As$_3$Ga$_6$NP$_2$ (space group No. 5) by r²SCAN -> unit cell dimension a 5.411 Å, b-axis lattice constant 16.08 Å, length of lattice vector c 5.402 Å